DFT results

RPBE//rev-vdW-DF2 run on CH₃* + O* → CH₂* + OH* step on the (110) surface of W (remark: not checked against measurements) finished: energy of reaction with all species adsorbed separately = 0.90 eV
PBE0-D3(BJ)//ωB97X-D3(BJ) run on gaseous SOBr, name: bromooxosulfur (remark: not checked against measurements; a ground state's spin is unsure) finished: adiabatic EA = 1.93 eV, vertical electron detachment energy of the anion = 3.76 eV
PBEsol on rescaled r2SCAN geometries run on TiAl (P4/mmm), free-standing 0.95 nm diameter [001] nanowire, indices of the four-atom cell, 18 atoms per repeat, as Al9Ti9 (remark: not checked against measurements) finished: energy per atom relative to the bulk crystal at 0 K = 0.903 eV atom⁻¹, effective surface energy γ_eff at 0 K (excess energy per nominal area) = 2.17 J/m²
PBE0-D3(BJ)/SMD//B3LYP-D4 run on aqueous Si-H hydrolysis of the SiGe model cluster Si(GeH₃)₃-H by H2O, model with 3 extra explicit waters, reacting associatively in pure water (remark: this method missed its lab check) finished: overall free-energy barrier ΔG‡ (25 °C, largest climb from the reactants or any earlier minimum) = 130.5 kJ mol⁻¹, log10(k_Eyring/s⁻¹) per bond at 25 °C in pure water = -10.1
PBE0-D3(BJ)//ωB97X-D3(BJ) run on electron-attachment-induced NH₂ loss from gas-phase ReO(NH₂) giving ReO⁻ (remark: not checked against measurements) finished: thermochemical onset at 0 K = 2.67 eV
ωB97M-V//ωB97X-D3(BJ) run on gaseous Ti(OtBu)2, name: bis(tert-butoxo)titanium finished: energy of the optimised cation relative to the vertically ionised molecule = -0.26 eV, E(anion, optimized) − E(anion, neutral geometry) = -0.05 eV
LDA run on rutile TiO₂, (111) film strained 50% of the way to the lattice of SnO2, space group Cc, the ideal rutile cell's axes a ≤ b (remark: the same calculation in r2SCAN+rVV10 missed its lab check; the cell is polar, so this may be a frozen ferroelectric's response; r2SCAN+rVV10 missed a lab check of how strain shifts anatase's soft mode; undoped rutile TiO2 comes out much too soft) finished: ω_soft (E ∥ a) = 97 cm-1, soft TO mode frequency for E ∥ b = 97 cm-1, soft phonon frequency for polarization along c = 62 cm-1, relative weight of the soft mode in the phonon part of the permittivity (E ∥ a) = 0.19, b-axis soft-mode contribution normalized to the b-axis ionic dielectric constant = 0.19, fraction of the c-axis ionic permittivity due to the soft mode = 0.59
r2SCAN+rVV10 run on H-terminated Si₀.₅Ge₀.₅(100)-(2×1) surface with one H per dimer atom, etch step (*Ge)2(*SiH)GeH + CH3(g) → (*Ge)2(*SiH)Ge• + CH4(g) (CH3• taking H), lateral cell area of 1.22 nm² (remark: this method missed its lab check on barriers; no saddle was found; one random arrangement of the alloy; semilocal DFT tends to lower or remove radicals' barriers) finished: activation energy from the initial state = 0.00 eV, maximum energy climb along the path through desorption, from any state to a later one = 0.14 eV
r2SCAN+rVV10 run on a-Si:H with 10 at.% H (H₁₂Si₁₀₈ model), reaction Si-Si + H2 → Si-H + H-Si of one molecule with one Si-Si bond, single site chosen for low TS energy: bond length 2.34 Å, attacked Si bound to 4 Si, leaving Si bound to 4 Si at 93°, 104° and 139° to the reacting bond (remark: barely checked against measurements; a learned potential made the glass; other bonds change too; some cells of the glass have a lower form; probably about 0.2 eV too low, to judge by coupled cluster on molecules; the highest of 3 saddles) finished: transition-state energy relative to the gas-phase molecule and pristine glass = 0.87 eV
DD-r2SCAN run on β-silicon nitride, carbon-on-nitrogen substitution, N site type: 3 × Si at mean 1.74 Å, spin polarization 1 μB at q = 0 and 0 μB at q = -1, metastable minimum used for q = 0 (remark: such barriers missed their lab check, and real ones can be far lower) finished: ΔEb for h⁺ capture (Marcus), initial charge state -1 = 0.95 eV
r2SCAN+rVV10 run on amorphous SiO₂ bearing 4.1 silicon-bound CH₃ groups per square nanometer, C atom (in C3H6O; bonded to 3 H and C; one of 2 alike) of reacted acetone (turned into C4H9O (with CH3 from the slab, on Si)), surface coverage 0.69 nm⁻² (remark: one small patch, and a learned potential made the glass; other products may be lower) finished: C–H bond length = 1.09 Å, r(C-C) = 1.52 Å, height relative to the topmost heavy atom of the surface before adsorption = 1.0 Å
r2SCAN with semicore states run on non-crystalline In–Ga–Zn oxide with [In]:[Ga]:[Zn] = 10:1:1, O atom (bonded to 4 In at 2.15 to 2.32 Å), quenched structure 2, no defects (remark: such values missed their lab check; a learned potential made the glass) finished: oxygen-17 quadrupolar coupling C_Q = 1.73 MHz
HSE06 run on monoclinic hafnium oxide, carbon in an interstitial position, net spin moment: 0 μB for charge +4, 1 μB for charge +3, metastable defect configuration for charge +4 (remark: one charge is never the lowest (negative U); such energies were too low in their lab check) finished: vertical PL energy, conduction band electron captured by the defect at q = +4 = 1.17 eV, vertical electron photoionization energy of the defect in charge state +3 = 5.42 eV
RPBE run on N at the Σ3 (112)[1-10] symmetric tilt grain boundary in fcc Cu, 1.6 solute atoms per nm² (remark: the same calculation in r2SCAN missed its lab check) finished: most negative segregation energy among the sites, from the most stable site in bulk Cu (negative = attractive) = -0.30 eV
r2SCAN+rVV10 on r2SCAN geometries run on an extra Na atom in amorphous InGaZnO4, charge +1, mean over cells (remark: not checked against measurements; a learned potential made the glass) finished: Em for migration 10 Å away from the lowest-energy site = 2.01 eV
HSE06 run on interstitial O₂ molecule in amorphous In-Ga-Zn oxide (In:Ga:Zn = 3:1:2), at a site beside a void where it rests at charge 0 as a triplet O2 molecule, with O bonded to Zn at 2.48 Å, and O bonded to In at 2.46 Å (remark: a learned potential made the glass; not checked against measurements, and a related check on crystals missed; one site in one model) finished: defect correlation energy U_eff = 0.24 eV
rev-vdW-DF2 run on the reaction Ru(PhEt)* + O* → Ru(cyclo[C(CHCH3)CHCHCHCHCH])* + OH* on Ru(0001), PhEt: ethylbenzene (remark: the barrier may be too low, as DFT didn't follow the whole path) finished: C-H bond length in the transition state (breaking bond) = 1.57 Å, H···O distance in the TS geometry (bond making) = 1.09 Å, rigid-slab imaginary frequency at the first-order saddle point, given as a positive number = 437 cm-1, net Bader charge on the adsorbate in the activated complex = -0.44 e, change in forward activation energy on including zero-point energy = -0.14 eV
r²SCAN run on titanium monosilicide (#62), freestanding 1.25-nm-thick (001)-oriented thin film, film of 20 atomic layers at 300 K, two Si/Ti surface layers, each 1.13 Å from the adjacent Si/Ti layer as cleaved, current flow parallel to [100] (remark: not checked against measurements) finished: ballistic conductance per unit width G/W = 3.56 G₀/nm, Sharvin conductance per unit area = 0.221 ×10¹⁵ S/m², conductance per unit cross section relative to bulk in the ballistic limit = 0.926, conductivity ratio σ/σ_bulk assuming equal, constant relaxation times = 0.410
r2SCAN-D4//ωB97X-D3(BJ) run on gas-phase electron-impact dissociative ionization e + CH₂OH → HOCH⁺ + H + 2e, parent molecule: hydroxymethyl radical (remark: not checked against measurements) finished: thermochemical onset at 0 K = 12.36 eV
r2SCAN on r2SCAN+rVV10 geometries run on 13-cation-layer rutile (P42/mnm) GeO₂(001) slab in vacuum, clean slab (remark: not checked against measurements) finished: surface formation energy (mean of both faces) = 2.31 J/m², relative energy E_rel (bulk P42/mnm rutile = 0) = 430.2 meV per cation, size of the vacuum-level shift from one face to the other = 0.00 eV
PBEsol on rescaled r2SCAN geometries (VASP) run on silver (#225), interstitial boron at an intrinsic stacking fault on the (111) plane, relative to the most stable bulk site (remark: not checked against measurements) finished: site energy at 0.0 Å from the fault center with 6 Ag neighbors = -0.158 eV
transition-state theory on r2SCAN+rVV10 run on amorphous Al2O3 with 7.2 OH per nm², reaction O-H* + SiCl4 → O-SiCl3* + HCl, 1.11 nm² cell, gas at 10 Pa (remark: this method missed its lab check on sticking probabilities; a higher saddle may lie on the way; includes a surface proton's move; one patch of a glass that a learned potential made; other bonds change too; the slab has a lower form) finished: Arrhenius activation energy of the reaction from the adsorbed state at 250 °C = 0.17 eV, log10 of the attempt frequency for reaction from the adsorbed state in s⁻¹ at 250 °C = 12.5, log10 of the rate constant from the adsorbed state in s⁻¹ at 250 °C = 10.9
rev-vdW-DF2 run on the reaction CHCHO* → C2H2* + O* on Rh(211) (remark: not checked against measurements) finished: energy of reaction with all species adsorbed separately = -0.53 eV
r2SCAN + defect scattering theory run on zirconium trialuminide (#139), tungsten-on-zirconium substitution, D0_23 structure (remark: not checked against measurements) finished: isotropic average of the dilute-limit defect resistivity per at.% = 15.7 μΩ cm per at.%, Δρ0,a/c in the dilute limit = 10.5 μΩ cm per at.%, specific residual resistivity along the c axis (dilute limit) = 26.2 μΩ cm per at.%
PBE0-D3(BJ)/SMD//B3LYP-D4 with no outer waters run on the aqueous equilibrium [CeF3(H2O)3] + F⁻ ⇌ [CeF4(H2O)2]⁻ + H2O (remark: the same calculation in ωB97M-V/SMD missed its lab check; the method's mean absolute error on like measurements is 8.8 log units) finished: lg K for complex formation at 25 °C = 11.2
r2SCAN+rVV10 run on wurtzite GaN alloyed with Sc at 33.3% of the cation sites, (0001) layer biaxially strained by +1%, one Ga₃₂Sc₁₆N₄₈ quasirandom cell, no configurational averaging finished: effective coordination number of Ga = 4.0, mean interatomic distance from Ga to its bonded neighbors = 1.967 Å, effective coordination number of Sc = 4.0, mean interatomic distance from Sc to its bonded neighbors = 2.085 Å, effective coordination number of N = 3.9, mean interatomic distance from N to its bonded neighbors = 1.998 Å
ωB97M-V/SMD//B3LYP-D4 with no outer waters run on [VO₂(OH)₂]- (solvent: water), tetrahedral shape, 2S + 1 = 1 finished: E(HOMO) = -10.254 eV, lowest unoccupied molecular orbital (LUMO) energy (state may be diffuse) = 0.835 eV, solvation energy from a continuum solvent model = -290.9 kJ mol⁻¹, μ about the COM = 5.62 D
CCSD(T)//ωB97X-D3(BJ) run on the gas-phase protolysis WOCl4 + H2O2 → WO(OOH)Cl3 + HCl (remark: the same calculation in ωB97M-V missed its lab check on transition metals' reaction enthalpies) finished: ΔH of reaction at 298 K = -20.2 kJ mol⁻¹
B2GP-PLYP-D3(BJ)//ωB97X-D3(BJ) run on OH⁻ + LaI₂ fragmentation channel in DEA to gaseous LaI₂(OH) (remark: not checked against measurements) finished: thermochemical onset at 0 K = 3.61 eV
r2SCAN+rVV10 run on otherwise H-covered Si(001)-2×1, reaction AlCl3(g) → AlCl2* + Cl* (dissociative adsorption) at the two atoms of one dimer (bare Si and bare Si), 2.36 nm² cell (remark: the saddle may be that of another motion; so low a frequency is only rough) finished: saddle-point imaginary-mode frequency (lower bound) = 32 cm-1
ωB97M-V/SMD//B3LYP-D4 with no outer waters run on aqueous-phase [Si(C₂O₄)₂(H₂O)₂], octahedral, singlet, ligand bound by 4 carboxyl O; ligand, in any protonation state: oxalate finished: min. Wiberg BO for Si–O(carboxyl) = 0.52, largest Wiberg bond index between Si and a carboxyl O of the ligand = 0.54, lowest Si–O(H2O) WBI = 0.42, maximum Si–OH₂ Wiberg bond index = 0.43
PBEsol (partly with r2SCAN force constants) + T-matrix and Boltzmann transport run on magnesium oxide, iron in an interstitial position, defect density 1e20 cm-3, +2 charge state, 4 unpaired spins, electron-phonon scattering not included (remark: the same calculation in r2SCAN missed its lab check on dopants that give free carriers; the defect's scattering is probably a little low; leaves out scattering by the defect's spin or reorientation) finished: average inverse relaxation time for phonon-defect scattering at 2 THz = 560 ns⁻¹, average inverse relaxation time for phonon-defect scattering at 3 THz = 150 ns⁻¹, average inverse relaxation time for phonon-defect scattering at 4 THz = 260 ns⁻¹, average inverse relaxation time for phonon-defect scattering at 6 THz = 230 ns⁻¹, average inverse relaxation time for phonon-defect scattering at 8 THz = 230 ns⁻¹, average inverse relaxation time for phonon-defect scattering at 12 THz = 300 ns⁻¹